Computed values

MACE-MPA-0 (machine-learned potential) predicts that YNiAs (P6$_{3}$/mmc) has a Hill-averaged shear modulus G$_{H}$ of 51.78 GPa, an aggregate Young's modulus Y (VRH) of 133.7 GPa, a ν$_{VRH}$ of 0.291, a polycrystalline longitudinal elastic wave velocity v$_{l}$ of 5.123 km/s, a polycrystalline transverse sound velocity of 2.780 km/s and a Debye temperature from elastic wave velocities of 349.9 K. DFT (r2SCAN) predicts that BaPdInSn (R3m) has a ΔE$_{f}$ of -0.67 eV/atom. hybrid DFT (HSE06) predicts that ordered In$_{0.5}$Ga$_{0.25}$Al$_{0.25}$Sb$_{0.75}$As$_{0.25}$ (P1) (+1% (001) biaxial strain) has an average volume per atom of 30.5 Å³/atom. rev-vdW-DF2 gives TiTaAl$_{2}$ (Cmmm) a theoretical bandgap energy of 0.00 eV.